Computed values

1. TiV5Sn2 (P-4m2), neutral V vacancy (next to 2 Ti), 32-atom cell: HSE06 hybrid DFT density of states within about 0.4 eV of the Fermi level 0.784 states/eV per atom
2. Hg3Mg6S2Se4Te3 (Cm): HSE06 hybrid DFT energy of formation -0.98 eV per atom
3. P3Y2Zr(1 0 0) slab (I4/mmm), 3.9-Å-thick slab: HSE06 hybrid DFT calculated band gap 0.00 eV
4. AlAs2Zr6(10-10) slab (P-62m), 19.0-Å-thick slab: HSE06 hybrid DFT density of states within about 0.2 eV of the Fermi level 0.471 states/eV per atom
5. Hg2Zn3S2Te3 (Imm2): DFT (PBEsol) (remark: without LO-TO splitting) top optical phonon 267 cm⁻¹
6. GeTiV(0 0 1) slab (Pnma), 8.0-Å-thick slab: DFT (PBEsol) surface energy 2.58 J/m²
7. Fe3PdPt2(1 1 0) slab (P4/mmm), 7.6-Å-thick slab: HSE06 hybrid DFT (remark: doubtful) work function 4.66 eV
8. wolframite-type MoNiO4, Rh_Mo, sublattice concentration 1/8: r2SCAN+rVV10 (remark: not the ground state) net spin moment of the cell 17 μB, largest spin moment on one atom 1.633 μB
9. S2Te3Zn5(1 0 0) slab (I-4m2), 4.1-Å-thick slab: HSE12s electron affinity 3.06 eV
10. Ag2Al3 (C2/m): DFT (PBEsol) volume 16.2 Å³ per atom
11. SeTe3W2 (P-3m1), P_Se, sublattice concentration 1/8: rVV10 (remark: doubtful: the moment doesn't fit the electron count, so bands are partly filled on this k-mesh) calculated gap between filled and empty levels 0.000 eV
12. GeSbV, slab model of the (100) surface, approximately 7 Å thick, indexed in the unit cell of the ordered structure: DFT-LDA net moment 0.24 μB per atom
13. La2Sb(1 0 1) slab (P4/nmm), 16.4-Å-thick slab: MACE-MPA-0 (machine-learned potential) surface energy 0.79 J/m²
14. Ca3Pd4Sn2(0 1 0) slab (C2/m), 6.8-Å-thick slab: DFT (PBEsol) calculated band gap 0.00 eV
15. Co4Sc5Sn (P4/mmm): PBEsol+DMFT calculated band gap 0.00 eV
16. Rb11SrK4Zn8Ge8 (Cm): r2SCAN meta-GGA lattice constant a 16.13 Å, lattice constant b 12.24 Å, lattice constant c 10.76 Å